{"compound": "FeB4 on 6H-SiC(000-1)", "method": "DFT-r2SCAN", "interface energy E_int [J/m2]": 2.10}